formula; system; theory; remark; result
the aqueous cleavage of the Si-O bond of Si(OH)F2-OSiH3 (a cluster model of SiO2) by H3PO4; 6 further explicit waters, etchant at 1 mol/L, associative path; PBE0-D3(BJ)/SMD//B3LYP-D4; "this method missed its lab check; in ωB97M-V/SMD it lies below a neighboring minimum, so is no barrier from that side"; "Gibbs energy of the second transition state relative to the separated reactants (H transfer, 25 °C) 47.6 kJ/mol; Gibbs energy of the third transition state relative to the separated reactants (Si-O breaks, 25 °C) 51.8 kJ/mol"
the aqueous cleavage of the Si-Br bond of Si(SiH3)3-Br (a cluster model of silicon after a halogen's etch) by F⁻; 1 further explicit water, etchant at 1 mol/L, associative path; ωB97M-V/C-PCM//B3LYP-D4; "this method missed its lab check; no saddle was found, so a constrained structure stands in for it; with so few waters the separated reactants lie too high, so the etchant seems too reactive"; Gibbs energy of the second transition state relative to the separated reactants (Si-Br breaks, 25 °C) -89.5 kJ/mol
the aqueous cleavage of the Si-Si bond of SiH3-SiH3 (a cluster model of silicon) by HF2⁻; 2 further explicit waters, etchant at 1 mol/L, associative path; ωB97M-V/SMD//B3LYP-D4; "this method missed its lab check; no saddle was found, so a constrained structure stands in for it"; Gibbs energy of the second transition state relative to the separated reactants (Si-Si breaks, 25 °C) 90.2 kJ/mol
SiO₂ etching in water (cluster Si(OSiH₃)₂(OH)-OH, Si-O bond broken by 2 HF); extra explicit H2O: 3, etchant: 1 mol/L, preassociated, mechanism: associative; ωB97M-V/SMD//B3LYP-D4; "this method missed its lab check; in ωB97M-V/SMD it lies below a neighboring minimum, so is no barrier from that side"; Gibbs energy of the second transition state relative to the separated reactants (H transfer, 25 °C) 46.1 kJ/mol